First-principles data

DFT (r2SCAN) predicts that the (100) surface plane of CuIrO<sub>4</sub> in Cmmm (terminated by O over CuIrO<sub>2</sub>) has an O surface-atom displacement along the outward normal, referenced to the slab center of -0.01 Å. DFT (r2SCAN) gives the (001) surface plane of Sr<sub>4</sub>(CN<sub>2</sub>)N<sub>2</sub> in Pnma (terminated by Sr over Sr and N) a Sr surface-atom displacement along the outward normal, referenced to the slab center of -0.04 Å.